Calculated properties

Crystal  Space group  System  Functional  Result
ScIr2Ga  Fm-3m  under biaxial strain of -2% in the (110) plane  SCAN+rVV10  average volume per atom 14.2 Å³ per atom
Ti3Pt2Ga  P4/mmm  -  DFT-r2SCAN  E_f -0.82 eV/atom